Task: estimate the harmonic transition-state theory on RPBE//rev-vdW-DF2 result for the reaction Ir(MeCp)(cod)* → Ir(MeCp)* + cod* on Ir(111) precovered with 5.6 CO per nm² (1.61 nm² cell, cod: 1,5-cyclooctadiene) (remark: a lower path, on which other bonds change too, may exist; DFT didn't follow the whole path; may be too fast, as any rise to the separated fragments isn't counted).
Answer: log10 of the reaction probability per collision from the gas (300 °C, if the layer doesn't block it) -34.4

Q: What does harmonic transition-state theory on rev-vdW-DF2 give for the reaction Mo(N(CH3)2)4* → Mo(N(CH3)2)3* + N(CH3)2* on Mo(110) precovered with 5.7 CH3 per nm² (lateral cell area: 1.75 nm²) (remark: this method missed its lab check on clean surfaces' barriers; any barrier to entering the layer is left out; may be too fast, as any rise to the separated fragments isn't counted)?
A: The log10 of the reaction probability per collision from the gas (300 °C, if the layer doesn't block it) is -9.7.

Task: estimate the harmonic transition-state theory on RPBE//rev-vdW-DF2 result for Al(C₂H₅)₃(a) → Al(C₂H₅)₂(a) + C₂H₅(a) on Al-terminated RuAl(100) with 7.4 adsorbed CO per nm² (lateral cell area: 1.07 nm²) (remark: the barrier may be too high, as the path starts above the reactants' lowest state; the surface itself rearranges; the layer rearranges into a higher form than its reference, and a lower one may exist; any barrier to entering the layer is left out; an earlier saddle may be higher; may be too fast, as any rise to the separated fragments isn't counted).
Answer: log10 of the reaction probability per collision from the gas (300 °C, if the layer doesn't block it) -30.3

Task: estimate the harmonic transition-state theory on rev-vdW-DF2 result for the reaction SiH3Cl* → SiH2Cl* + H* on Ru/Si-terminated CsCl-type RuSi(110) precovered with 13.4 O per nm² (0.97 nm² cell) (remark: this method missed its lab check on clean surfaces' barriers; the layer has a lower arrangement that the search missed; the surface itself rearranges; counts from the reactant's rearranged layer; may include a further rebuilding of the surface; may be too fast, as any rise to the separated fragments isn't counted).
Answer: log10 of the reaction probability per collision from the gas (300 °C, if the layer doesn't block it) -15.2

Task: estimate the harmonic transition-state theory on rev-vdW-DF2 result for Al(CH₃)₂F* dissociation into Al(CH₃)F* and CH₃* on Pt(111) (remark: this method missed its lab check on barriers; further bonds break past the saddle).
Answer: log10 of the reaction probability per collision from the gas (300 °C) 0.0

Task: estimate the harmonic transition-state theory on RPBE//rev-vdW-DF2 result for Si₃H₈* → SiH₃SiHSiH₃* + H* on CoSi₂(111), Si-terminated, 3.4 acac nm⁻² precoverage (1.49 nm² cell, acac: acetylacetonate) (remark: the layer has a lower arrangement that the search missed; the barrier may be too high, as the path starts above the reactants' lowest state; the surface itself rearranges; the layer rearranges into a higher form than its reference, and a lower one may exist; the barrier may be too low, as DFT didn't follow the whole path).
Answer: log10 of the reaction probability per collision from the gas (300 °C, if the layer doesn't block it) -26.8

Task: estimate the harmonic transition-state theory on RPBE//rev-vdW-DF2 result for the reaction Ru(PhEt)(chd)* → Ru(chd)* + PhEt* on Ru(0001) precovered with 7.5 CO per nm² (1.59 nm² cell, PhEt: ethylbenzene, chd: 1,3-cyclohexadiene) (remark: any barrier to entering the layer is left out; DFT didn't follow the whole path; the saddle is mainly another motion than the bond's breaking; may be too fast, as any rise to the separated fragments isn't counted).
Answer: log10 of the reaction probability per collision from the gas (300 °C, if the layer doesn't block it) -35.8

Q: What does harmonic transition-state theory on r2SCAN+rVV10//rev-vdW-DF2 give for the reaction NiCp2* → Ni(Cp)* + (Cp)* on Ni/Si-terminated NiSi(111) precovered with 7.8 Ni per nm² (lateral cell area: 1.54 nm²) (remark: the same calculation in rev-vdW-DF2 missed its lab check on clean surfaces' barriers; may be too fast, as any rise to the separated fragments isn't counted)?
A: The log10 of the reaction probability per collision from the gas (300 °C) is 0.0.

Q: What does harmonic transition-state theory on optB88-vdW//rev-vdW-DF2 give for the dissociation of adsorbed Al(CH₃)₂Cl into adsorbed Al(CH₃)₂ and Cl on the F-covered, Al-terminated Al₃Ta(110) surface (15.1 F nm⁻²) (lateral cell area: 1.4 nm²) (remark: the same calculation in rev-vdW-DF2 missed its lab check on clean surfaces' barriers; the layer has a lower arrangement that the search missed; the surface itself rearranges; counts from the reactant's rearranged layer; the search may have missed a lower arrangement of the layer; may include a further rebuilding of the surface; any barrier to entering the layer is left out; may be too fast, as any rise to the separated fragments isn't counted)?
A: The log10 of the reaction probability per collision from the gas (300 °C, if the layer doesn't block it) is 0.0.

Q: What does harmonic transition-state theory on r2SCAN+rVV10//rev-vdW-DF2 give for the reaction HCl* → Cl* + H* on Ni-terminated δ-Ni2Si(100) (axes b < a < c) precovered with 3.8 SiCl per nm² (lateral cell area: 1.05 nm²) (remark: the same calculation in rev-vdW-DF2 missed its lab check on clean surfaces' barriers; any barrier to entering the layer is left out)?
A: The log10 of the reaction probability per collision from the gas (300 °C, if the layer doesn't block it) is 0.0.

Task: estimate the harmonic transition-state theory on RPBE//rev-vdW-DF2 result for bond cleavage in SiH₂I₂* forming SiH₂I* + I* on Si-terminated tetragonal WSi₂(112) after preadsorption of 5.6 I atoms nm⁻² (lateral cell area: 1.24 nm²) (remark: the layer has a lower arrangement that the search missed; the surface itself rearranges; the layer rearranges into a higher form than its reference, and a lower one may exist; may include a further rebuilding of the surface).
Answer: log10 of the reaction probability per collision from the gas (300 °C, if the layer doesn't block it) -33.6

Q: What does harmonic transition-state theory on RPBE//rev-vdW-DF2 give for the reaction Rh(cod)(Cp)* → Rh(Cp)* + cod* on Rh(111) precovered with 5.1 H per nm² (1.57 nm² cell, cod: 1,5-cyclooctadiene) (remark: any barrier to entering the layer is left out; DFT didn't follow the whole path; may be too fast, as any rise to the separated fragments isn't counted)?
A: The log10 of the reaction probability per collision from the gas (300 °C, if the layer doesn't block it) is -22.9.

Q: What does harmonic transition-state theory on optB88-vdW//rev-vdW-DF2 give for SiH₃CH₃* → SiH₂CH₃* + H* on O-precovered, Si-terminated tetragonal MoSi₂(112) (12.1 O/nm²) (lateral cell area: 1.24 nm²) (remark: the same calculation in rev-vdW-DF2 missed its lab check on clean surfaces' barriers; the layer has a lower arrangement that the search missed; the surface itself rearranges; may include a further rebuilding of the surface)?
A: The log10 of the reaction probability per collision from the gas (300 °C, if the layer doesn't block it) is -8.8.

Q: What does harmonic transition-state theory on RPBE//rev-vdW-DF2 give for the reaction Al(CH3)3* → Al(CH3)2* + CH3* on Al/Ir-terminated IrAl(110) precovered with 7.8 CH3 per nm² (1.02 nm² cell) (remark: the surface itself rearranges; the layer rearranges into a higher form than its reference, and a lower one may exist; getting through the layer probably has a higher barrier; no saddle was found on the path)?
A: The log10 of the reaction probability per collision from the gas (300 °C, if the layer doesn't block it) is -36.5.

Q: What does harmonic transition-state theory on rev-vdW-DF2 give for the elementary step AlCl₃* → AlCl₂* + Cl* on Al₃Sc(111) (Al/Sc termination, N(CH₃)₂ precoverage 4.3 nm⁻²) (lateral cell area: 1.16 nm²) (remark: this method missed its lab check on clean surfaces' barriers; the saddle has no imaginary mode on a rigid slab; the surface itself rearranges; may be too fast, as any rise to the separated fragments isn't counted)?
A: The log10 of the reaction probability per collision from the gas (300 °C, if the layer doesn't block it) is 0.0.

Q: What does harmonic transition-state theory on rev-vdW-DF2 give for the dissociation of adsorbed MoBr₄ into adsorbed MoBr₃ and Br on the I-covered, Si-terminated Mo₃Si(110) surface (5.9 I nm⁻²) (lateral cell area: 1.35 nm²) (remark: this method missed its lab check on clean surfaces' barriers; any barrier to entering the layer is left out; may be too fast, as any rise to the separated fragments isn't counted)?
A: The log10 of the reaction probability per collision from the gas (300 °C, if the layer doesn't block it) is -7.6.

Task: estimate the harmonic transition-state theory on optB88-vdW//rev-vdW-DF2 result for the dissociation of adsorbed AlCl₃ into adsorbed AlCl₂ and Cl on the Br-covered, Al-terminated Al₃Ti(110) surface (8.6 Br nm⁻²) (lateral cell area: 1.4 nm²) (remark: the same calculation in rev-vdW-DF2 missed its lab check on clean surfaces' barriers; the layer has a lower arrangement that the search missed; the surface itself rearranges; the layer rearranges into a higher form than its reference, and a lower one may exist; may include a further rebuilding of the surface; only an estimate, as no saddle converged; may be too fast, as any rise to the separated fragments isn't counted).
Answer: log10 of the reaction probability per collision from the gas (300 °C, if the layer doesn't block it) -6.8

Q: What does harmonic transition-state theory on RPBE//rev-vdW-DF2 give for the reaction Ti(CH3)2Cp2* → Ti(CH3)Cp2* + CH3* on Si-terminated C54-TiSi2(111) precovered with 3.9 N(CH3)2 per nm² (lateral cell area: 1.82 nm²) (remark: the search may have missed a lower arrangement of the layer; may be too fast, as any rise to the separated fragments isn't counted)?
A: The log10 of the reaction probability per collision from the gas (300 °C, if the layer doesn't block it) is -21.5.

Task: estimate the harmonic transition-state theory on optB88-vdW//rev-vdW-DF2 result for the reaction TiCpCl3* → Ti(cyclo[CCHCHCHCH])Cl3* + H* on Al-terminated γ-TiAl(110) precovered with 6.6 H per nm² (lateral cell area: 1.37 nm²) (remark: the same calculation in rev-vdW-DF2 missed its lab check on clean surfaces' barriers; the layer has a lower arrangement that the search missed; counts from the reactant's rearranged layer; the top may be too high, as its layer is in a higher form than the reactant's; may be too fast, as any rise to the separated fragments isn't counted).
Answer: log10 of the reaction probability per collision from the gas (300 °C, if the layer doesn't block it) -0.1

Task: estimate the harmonic transition-state theory on RPBE//rev-vdW-DF2 result for Al–CH₃CH(CH₂)CH₃ bond scission in surface-bound Al(CH₃CH(CH₂)CH₃)3, yielding Al(CH₃CH(CH₂)CH₃)2* and CH₃CH(CH₂)CH₃*, on Al/Ni-terminated NiAl(110) with a coadsorbed CH₂CHCH₂ layer of 1.8 per nm² (lateral cell area: 1.64 nm²) (remark: the barrier may be too high, as the path starts above the reactants' lowest state; the saddle has no imaginary mode on a rigid slab; the layer rearranges into a higher form than its reference, and a lower one may exist; any barrier to entering the layer is left out; may be too fast, as any rise to the separated fragments isn't counted).
Answer: log10 of the reaction probability per collision from the gas (300 °C, if the layer doesn't block it) -19.8

Task: estimate the harmonic transition-state theory on rev-vdW-DF2 result for the reaction TaCl5* → TaCl4* + Cl* on Si-terminated TaSi2(10-12) precovered with 7.9 Cl per nm² (1.53 nm² cell) (remark: this method missed its lab check on clean surfaces' barriers; the layer has a lower arrangement that the search missed; the saddle has no imaginary mode on a rigid slab; the surface itself rearranges; counts from the reactant's rearranged layer; the top may be too high, as its layer is in a higher form than the reactant's; may include a further rebuilding of the surface; may be too fast, as any rise to the separated fragments isn't counted).
Answer: log10 of the reaction probability per collision from the gas (300 °C, if the layer doesn't block it) -17.5

Task: estimate the harmonic transition-state theory on rev-vdW-DF2 result for the reaction Cu(dmap)2* → Cu(CH3N(CH3)CH2CH(CH2)O)(dmap)* + H* on Al-terminated θ-CuAl2(001) precovered with 2.7 CH3CH(CH2)CH3 per nm² (1.83 nm² cell, dmap: 1-dimethylamino-2-propoxide) (remark: this method missed its lab check on clean surfaces' barriers; the surface itself rearranges; the layer rearranges into a higher form than its reference, and a lower one may exist; the search may have missed a lower arrangement of the layer; any barrier to entering the layer is left out; may be too fast, as any rise to the separated fragments isn't counted).
Answer: log10 of the reaction probability per collision from the gas (300 °C, if the layer doesn't block it) 0.0

Q: What does harmonic transition-state theory on RPBE//rev-vdW-DF2 give for the reaction CoCp2* → Co(cyclo[CCHCHCHCH])(Cp)* + H* on Co/Si-terminated CoSi(100) precovered with 3.8 I per nm² (lateral cell area: 1.56 nm²) (remark: the search may have missed a lower arrangement of the layer; any barrier to entering the layer is left out; may be too fast, as any rise to the separated fragments isn't counted)?
A: The log10 of the reaction probability per collision from the gas (300 °C, if the layer doesn't block it) is -4.7.